When Hf substituting for Y (next to 3 S, 1 Se and 2 Si) in Y4SiSeS2 in P2/m (1 in 16) is calculated with PBEsol, the mean density of states in a window of roughly ±0.4 eV centred on EF is 0.344 states/eV per atom.

When Al_Sn (next to 3 Si and 1 Sn) in Sn3Ge2Si7 in Cm, No. 8 (16.7% Al) is calculated with HSE12s, the mean density of states in a window of roughly ±0.4 eV centred on EF is 0.087 states/eV per atom.

When neutral V_Ge (next to 3 Au) in Au5Ba4Ge3 in Cm, No. 8 (36-atom cell) is calculated with r2SCAN, the mean density of states in a window of roughly ±0.4 eV centred on EF is 0.386 states/eV per atom.

We ran GAM on Fe_Al in AlCa3O in Pm-3m, No. 221 (25% Fe) and found that its mean density of states in a window of roughly ±0.4 eV centred on EF is 0.690 states/eV per atom, its spin polarization near EF is -38.28 %, its total spin moment per cell is 1.638 Bohr magnetons and its highest spin moment of any atom is 3.091 Bohr magnetons.

We ran TM on Pt4SrGe2 in P4_2/mnm, No. 136 and found that its mean density of states in a window of roughly ±0.4 eV centred on EF is 0.423 states/eV per atom.

We ran r2SCAN+SOC on neutral Rh_In in InRhLa in P31m, No. 157 (27-atom cell) and found that its mean density of states in a window of roughly ±0.4 eV centred on EF is 0.694 states/eV per atom.

When a neutral Ba vacancy (8-fold site) in Ba2Bi in I4/mmm (30-atom cell) is calculated with r2SCAN+SOC, the mean density of states in a window of roughly ±0.4 eV centred on EF is 0.448 states/eV per atom.

When MoNb5C3N3 in P3m1, No. 156 is calculated with r2SCAN, the mean density of states in a window of roughly ±0.4 eV centred on EF is 0.367 states/eV per atom.